Calculated properties

[r2SCAN on r2SCAN+rVV10 geometries] clean (10-10) surface of AlN, surface Al atom (bonded to 3 N, and to Cl of the adsorbate; 0.1 Å above the adsorbate-free surface's top heavy atom; one of 5 alike) beside reacted TaCl5 (split into Cl4Ta (on Al and N) and Cl (on Al)), θ = 1.08 nm⁻² (remark: other products may be lower): Bader charge of Al (ground state) = 2.40 e, Bader charge of Al (with the core hole, counting its charge) = 2.65 e, range of the initial-state Al 2p3/2 shifts over the like atoms (highest less lowest) = 0.82 eV
[r2SCAN on r2SCAN+rVV10 geometries] adsorbate-free Al(111), surface Al atom (bonded to H and 9 Al; 0.2 Å above the adsorbate-free surface's top heavy atom) beside the adsorbed product of the step N2H4 → NHNH2* + H* (N2H4 dissociates at a bond to H), θ = 0.91 nm⁻² (remark: the product may have lower forms): Bader charge of Al (ground state) = 0.75 e, Bader charge of Al (with the core hole, counting its charge) = -0.62 e
[r2SCAN on r2SCAN+rVV10 geometries] hydroxylated α-Al2O3(0001), with 15.3 bridging OH per nm², surface Al atom (bonded to 6 O, and to Al of the adsorbate; 3.1 Å below the adsorbate-free surface's top heavy atom) beside the adsorbed product of the step O-H* + (O)2AlEt* → (O)3Al* + C2H6 (earlier: AlEt3 monomer binds at O-H and loses Et as C2H6, then the grafted group loses Et as C2H6 to another O-H), coverage 0.73 per nm² (remark: the product may have lower forms): Bader charge of Al (ground state) = 2.51 e, Bader charge of Al (with the core hole, counting its charge) = 2.96 e